First-principles data

Within DFT-PBEsol, cubic gallium mononitride (uniaxially strained by -0.8% along [110]) is found to have an energy relative to the unstrained cell of 0.787 meV/atom and a uniaxial stress, positive in tension of -2.284 GPa.
In4Co (Ibam) (on the lattice of Mg4Co) was studied in DFT-PBEsol (remark: doubtful), where its density of states within about 0.2 eV of the Fermi level equals 0.622 states/eV per atom, its spin polarisation near the Fermi level equals -33.78 % and its largest spin moment on one atom equals 0.421 μB.